Calculated properties

tantalum heminitride (Ta2N) (P-31m, #162), V_N–Br complex, the lowest of the inequivalent N sites, Br next to 6 Ta and 3 N, including the vacancy's formation, Br taken from HBr with release of H2, removed N referred to the pure element by RPBE on rescaled r2SCAN geometries (remark: not checked against measurements) -> solution energy (without zero-point energy) 8.72 eV, solution energy (with zero-point energy from r2SCAN) 8.75 eV
a-InGaZnO (In:Ga:Zn = 1:4:1), O atom (bonded to 3 Ga; 3.06 Å from the defect) at an O vacancy (charge 0; the missing O was bonded to 1 In and 3 Ga; nearest metals Ga at 1.5 Å, Ga at 2.0 Å, Ga at 2.4 Å, In at 2.5 Å and Ga at 3.2 Å) by r2SCAN (remark: such values missed their lab check; a learned potential made the glass) -> quadrupole coupling C_Q of ¹⁷O 6.13 MHz, field-gradient asymmetry η 0.21
adsorbate-free Ta(110) surface, ordered monolayer of the thiol C11H22S (R-SH → RS* + ½ H2, R = undec-10-enyl), 4.35 molecules per nm², 1 per cell by rev-vdW-DF2 (remark: this kind of calculation missed its lab check; such changes were mostly too negative) -> change in work function on coating -2.08 eV
hydroxylated wurtzite ZnO(0001), with 5.6 bridging OH per nm², Si atom (in SiH2; bonded to 2 H, and to 2 O of the surface) of reacted SiH2I2 (split into SiH2 (on O) and 2 × I (on Zn)), coverage 0.92 per nm² by HSE06 ΔSCF on r2SCAN+rVV10 geometries (remark: its lab check passed, but had no case like this; the slab has an unscreened polarization field; the slab's own field lowers the top's lines by roughly 0.2 eV against the substrate's; other products may be lower) -> core-level Si 2p3/2 binding energy (from the vacuum level of the adsorbate-free surface, calibrated to one measured line) 104.69 eV
wurtzite Al0.67Sc0.33N with Ca on 8.33% of the cation sites and Ti on 8.33% of the cation sites, stress-free, one quasi-random Al24Sc16Ti4Ca4N48 cell, uniform polarization reversal through the layered hexagonal structure by r2SCAN+rVV10 (remark: this method missed its lab check; real films switch at far lower fields) -> intrinsic coercive field from the path's steepest slope (forward) 8.4 MV/cm, intrinsic coercive field from the path's steepest slope (backward) 6.5 MV/cm
solid Re(C5H4I)(CO)3 (C5H4I has SMILES Ic1cc[cH-]c1), molecular crystal, space group P212121, 4 formula units per primitive cell by r2SCAN-D4//rev-vdW-DF2 (remark: the same calculation in rev-vdW-DF2 missed its lab check on differences between like compounds) -> static sublimation energy (no vibrations) 95.4 kJ/mol, sublimation enthalpy at 298 K 90.3 kJ/mol, D4 dispersion part of the static sublimation energy 50.6 kJ/mol
tetragonal (P42/nmc) HfO2 with Ho on 12.5% of the cation sites and compensating vacancies on 3.12% of the O sites, stress-free, one quasi-random Hf28Ho4O62 cell by HSE06 (remark: the same calculation in r2SCAN+rVV10 missed its lab check; the tetragonal cell is distorted, and is tetragonal only on average; the cell is held, and may deform if free) -> mean static permittivity (at fixed strain) 35.5, lowest principal static permittivity (at fixed strain) 28.9, middle principal static permittivity (at fixed strain) 30.3, highest principal static permittivity (at fixed strain) 47.4
bare Ge(100), with buckled dimers (p(2×2)), etch step COF2(g) → COF (on 1 Ge) + F (on 1 Ge) (COF2 breaking its C-F bond), 1.28 nm² cell by r2SCAN+rVV10 (remark: the saddle covers only a later part of the step) -> change in the cell's outward dipole (at the transition state, from the surface before the step) -0.31 e Å, Hirshfeld charge of the reacting C atom (at the transition state) 0.17 e, Hirshfeld charge of the reacting F atom (at the transition state) -0.18 e
the gas-phase protolysis Nb(OH)Cl4 + H2O → Nb(OH)2Cl3 + HCl by transition-state theory with Eckart tunneling on PBE0-D3(BJ)//ωB97X-D3(BJ) (remark: the same calculation in ωB97M-V missed its lab check on rates) -> log10 of the rate constant in cm³ molecule⁻¹ s⁻¹ (100 °C, high-pressure limit) -14.8, log10 of the rate constant in cm³ molecule⁻¹ s⁻¹ (200 °C, high-pressure limit) -14.5, log10 of the rate constant in cm³ molecule⁻¹ s⁻¹ (300 °C, high-pressure limit) -14.3, log10 of the rate constant in cm³ molecule⁻¹ s⁻¹ (400 °C, high-pressure limit) -14.2
single Ga atom adsorbed on monolayer MoSe2 by PBEsol (remark: the same calculation in r2SCAN+rVV10 missed its lab check on barriers) -> hopping diffusion barrier in the easiest direction 0.193 eV
otherwise H-passivated (110) surface of Si, band of the Ge-Cl stretch of Cl bonded to Ge (one mode per cell) at the reacting site after the step SiHCl3(g) → SiHCl2* + Cl* (at two bonded surface atoms (bare Ge and bare Ge)), 1.3 nm² cell by rev-vdW-DF2 (remark: the product may have lower forms) -> mean length of the stretching bonds 2.222 Å
β-Si3N4(0001) with 6.0 Si-H and 6.0 NH per nm², etch step (*N)2(*NH)SiH + HF(g) + HF(g) → (*N)2SiHF···*NH2 + HF(g) (HF adding across the Si-N back bond (to *NH), with a second HF as the proton's relay), 1.50 nm² cell by HSE06-D3(BJ)//r2SCAN+rVV10 with a ωB97M-V cluster correction (remark: not checked against measurements) -> co-adsorption energy of both molecules before reaction (negative if bound) -0.86 eV, reaction energy (from the separated reactants to the separated products) 0.05 eV, reaction energy (from the separated reactants to the adsorbed products, before desorption) -0.44 eV, desorption energy of the gaseous product 0.49 eV
H2O adsorbed on Ir(211) precovered with 1.6 (Cp) per nm², 1.82 nm² cell by r2SCAN+rVV10//rev-vdW-DF2 (remark: the same calculation in rev-vdW-DF2 missed its lab check on clean surfaces; the clean surface's cell may differ in width) -> change in adsorption energy from the clean surface (positive if weaker) 0.10 eV
SiO2 layer on the 4H-SiC(11-20) surface, Si atom (bonded to 3 O at 1.59 to 1.63 Å and 1 Si at 2.39 Å; 1.1 Å from the defect's centre; 4.2 Å into the amorphous SiO2 from the interface) at an O vacancy (charge 0; 3.1 Å into the amorphous SiO2 from the interface) in a stack by r2SCAN ΔSCF on HSE06 geometries (remark: atoms' shifts narrowly missed their lab check; one small model of the interface; the frozen core made Si's shifts 12% too large in test molecules; includes this model's interface dipole) -> core-level Si 2p binding-energy shift (relative to the mean line inside the 4H-SiC without the defect) 1.75 eV
a-In-Zn-O (cation ratio In:Zn = 1:5), O atom (neighbours Zn at 1.86 Å (which has 2 O), Zn at 2.01 Å (4 O), Zn at 2.01 Å (4 O), In at 2.15 Å (5 O); 3.23 Å from the defect) at interstitial H (charge -1; as H on metal; nearest metals Zn at 1.7 Å, Zn at 1.7 Å, Zn at 1.9 Å, Zn at 3.1 Å and Zn at 3.2 Å) by r2SCAN ΔSCF (remark: not checked against measurements; a learned potential made the glass; usually not the lowest form at this charge; without the cell's charged background, about 0.2 eV higher per unit of positive charge) -> core-level O 1s binding-energy shift (relative to its element's mean in the defect-free film) 0.50 eV
atomic Si on Si-precovered Rh(211) (4.5 Si/nm²), 1.78 nm² cell by RPBE//rev-vdW-DF2 (remark: the same calculation in rev-vdW-DF2 missed its lab check on clean surfaces) -> formation energy (against SiH4(g) and H2(g)) -1.41 eV